Simulation summary

nickel complex Ni(cyclo[CCHCHCHCH])(CH2CHCH2) on Al-terminated Ni2Al3(10-11) by rev-vdW-DF2 (remark: an adsorbate's ring lies on the surface, and has nearly left its metal) → Bader charge on the adsorbate (net) -2.87 e, ΔΦ upon adsorption (1 adsorbate per 1.21 nm²) 0.05 eV, upper end of the adsorbate's harmonic vibrational spectrum 3125 cm⁻¹
amorphous Ga-Zn oxide (Ga:Zn = 2:1), H atom (neighbours Ga at 1.63 Å (which has 4 O), Zn at 1.74 Å (3 O); nearest O at 2.62 and 2.67 Å) at an O vacancy holding one H (charge 0; as H on metal; the missing O was bonded to 2 Ga and 1 Zn; nearest metals Ga at 1.6 Å, Zn at 1.8 Å, Ga at 3.0 Å, Zn at 3.3 Å and Ga at 3.4 Å) by LAK on r2SCAN geometries (remark: not checked against measurements; a learned potential made the glass; this form is never the stable one in HSE06) → ¹H a_iso 1.2 MHz, principal hyperfine parameter Aii of ¹H (smallest in magnitude) -0.2 MHz, middle eigenvalue of the ¹H hyperfine matrix (ordered by magnitude) 0.4 MHz, ¹H HFCC (largest-magnitude principal component) 3.6 MHz
In-Ga-Zn oxide (amorphous, 5:1:6 metal atomic ratio), In atom (neighbours O at 2.09, 2.19, 2.26 and 2.30 Å; nearest metal Zn at 2.90 Å; 1.79 Å from the defect) with the most spin in its sphere at an O vacancy with one H 2.4 Å away (charge 0; as H on metal; the missing O was bonded to 2 In and 2 Zn; the metals nearest to the vacant site are In at 1.8 Å, In at 2.0 Å, In at 2.5 Å, Zn at 2.5 Å and Zn at 2.8 Å) by r²SCAN (remark: a learned potential made the glass; it may ionize in a larger cell; this form is never the stable one in HSE06) → integrated s spin density within the atom's PAW sphere 0.085 electrons, l = 1 projected spin population in the atom's PAW augmentation sphere 0.054 electrons, d-orbital spin population in the atom's PAW sphere 0.010 electrons
reaction Ni(CH2CHCH2)(Cp)* + H* → Ni(Cp)* + CH3CHCH2* on Ni/Si-terminated NiSi(010) (axes b < a < c) by optB88-vdW//rev-vdW-DF2 (remark: the same calculation in rev-vdW-DF2 missed its lab check; a lower path, on which other bonds change too, may exist; the barrier may be far too high, as the path may not begin at the reactant's lowest pose; only an estimate, as no saddle converged) → energy barrier measured from the isolated adsorbed reactants 1.03 eV